Calculated properties

| compound | space group | theory | density ρ [g/cm3] | energy relative to the most stable decomposition products [meV/atom] | atomization energy per atom [eV atom⁻¹] |
|---|---|---|---|---|---|
| ZnZrNb2O8 | P2, No. 3 | r2SCAN+rVV10 | 5.63 | 19 | 6.60 |